At the r²SCAN level, Na₂Se (disodium selenide) in #194 (constrained to the Na₂S lattice) shows a bulk modulus of 45 GPa. According to Stillinger-Weber (force field), ordered CdS₀.₂₅Se₀.₅Te₀.₂₅ in #6 has a bulk modulus of 52 GPa. According to SevenNet-l3i5 (machine-learned potential), CsRbFCl in P4mm has a bulk modulus of 12 GPa. According to PBE, ordered ZnSe₀.₄Te₀.₆ in #119 has a bulk modulus of 48 GPa. According to PET-MAD-S 1.6 (machine-learned potential), ScYOsMg in #216 has a bulk modulus of 88 GPa. According to LDA, La₃Sn in #221 has a bulk modulus of 51 GPa. At the PET-OMAD-S (machine-learned potential) level, TiTa₂Nb₂N₅ in #139 shows a bulk modulus of 302 GPa. According to rVV10, ordered GeS₀.₅Se₀.₅ in #14 has a bulk modulus of 29 GPa.